Computed values

Compound & Space group & Case & Functional & Remark & Result \\
\hline
Li$_5$ReO$_6$ & C2/m & rhenium vacancy (V$_{Re}$) & r2SCAN with HSE06 band edges & - & number of unpaired electrons (q = +3) 0.00; number of unpaired electrons (q = +2) 1; number of unpaired electrons (q = +1) 0.00; number of unpaired electrons (q = 0) 1; number of unpaired electrons (q = -1) 0.00; number of unpaired electrons (q = -2) 1 \\
Al$_2$Te$_5$ & C2/m & arsenic substituting for tellurium (As$_{Te}$), most favourable growth environment for this defect, position 4i, (x, y, z) = (0.41, 0, 0.12) & r2SCAN+rVV10 with HSE06 band edges & - & formation energy with the Fermi level at midgap 0.42 eV \\
Zn$_3$In$_2$Se$_6$ & R3 & nitrogen substituting for selenium (N$_{Se}$), 3a site (0, 0, 0.3), most favorable growth conditions for the defect & r2SCAN+rVV10 with HSE06 band edges & further charges may be stable & formation energy with the Fermi level at midgap 2.54 eV \\
La$_3$MoN$_5$ & I4/mcm & (101) face, terminated by a half layer of N, with La beneath & r2SCAN & - & mean in-plane tensile surface stress 0.2 N/m \\
Sr6SnO8 & Fm-3m & Dy on Sr's site, in the growth that favours it most & r2SCAN with HSE06 band edges & further charges may be stable & formation energy with the Fermi level at midgap -0.44 eV \\
SrZn$_5$ & Pnma & (100) face, Zn-terminated, with Zn beneath & r2SCAN & - & work function Φ 3.89 eV \\
MoTeO6 & R-3 & N on O's site & r2SCAN with HSE06 band edges & - & number of unpaired electrons (q = +3) 0.00; number of unpaired electrons (q = +2) 1; number of unpaired electrons (q = +1) 0.00; number of unpaired electrons (q = -1) 0.00 \\
Ba$_{0.35}$Sr$_{0.65}$WO$_4$ & I4$_1$/a & randomly substituted solid solution & HSE06 & - & energy gap to the conduction band edge at the zone-boundary point k = (0, 0, 1) 6.23 eV; band gap from the valence band maximum to the conduction band edge near k = (0.36, 0.54, 0) 6.34 eV; band gap from the valence band maximum to the conduction band edge near k = (0.3, 0.06, 1) 6.44 eV \\
ZrCuSn & Pnma & neutral Zr vacancy, Zr-rich & r2SCAN & - & defect formation energy 2.27 eV \\
alpha-quartz SiO2 & P3221 & Mg on Si's site next to interstitial Cu & HSE06 & the host may rearrange around Mg_Si–Cu_i(-3); Mg_Si–Cu_i(-3) may not be converged; Mg_Si–Cu_i can rearrange into a lower defect; the host may rearrange around Cu_i(-1) & E$_b$ (energy cost of separating the pair) for n-type limit, E$_F$ = E$_c$ -0.42 eV \\
L10 NiCu & - & V at infinite dilution & r2SCAN & it replaces Cu & enthalpy of dissolution per solute atom at saturation -0.34 eV; solute relaxation volume 0.7 Å³ per solute atom; solute magnetic moment -0.3 Bohr magnetons \\
MgMnGa4Se8 & P-4 & (100) surface, ending in Se over half a plane of Se and MgGa2, from the bulk band edges & r2SCAN+rVV10 & - & ionization energy 6.71 eV \\